HSE06 ΔSCF on r2SCAN+rVV10 geometries predicts that a surface Ga atom (bonded to 4 O, and to O of the adsorbate; 2.3 Å below the adsorbate-free surface's top heavy atom) beside intact adsorbed iPrOH on amorphous InGaZnO4 with a surface OH density of 6.9 nm⁻² (θ = 0.86 nm⁻²) (remark: its lab check passed, but had no case like this; one small patch, and a learned potential made the glass; the surface is metastable, as it has a lower form; its calibration, in a metal, may not carry over) has a binding energy Eb of the gallium 2p3/2 level with respect to the vacuum level of the surface without adsorbates (calibrated to one measured line) of 1122.41 eV.